Computed values

* Au9MnMg2 in No. 123: r²SCAN electron occupation of the 3d subshell per manganese atom 5.4, occupied Mn 3d band center relative to the Fermi level -3.82 eV, electron occupation of the 5d subshell per gold atom 9.8, occupied Au 5d band center relative to the Fermi level -4.81 eV
* RhNi3Ca2Ge4 in No. 115: r²SCAN atomic volume 16.4 Å³ per atom
* FeRh2Ge in No. 123: r²SCAN nearest-neighbour bond length d(Rh–Fe) 2.62 Å, nearest-neighbour bond length d(Rh–Ge) 2.62 Å
* In3PtY3Si2 in No. 189: r²SCAN Drude plasma energy ħΩ_p 3.28 eV, root mean square (RMS) electron velocity on the Fermi surface 4.32 ×10⁵ m/s, product of electrical resistivity ρ and carrier mean free path λ 21.7 ×10⁻¹⁶ Ω m², lowest plasma frequency ωp 2.97 eV, largest principal plasma frequency 3.42 eV, ρ × λ (best axis) 20.2 ×10⁻¹⁶ Ω m²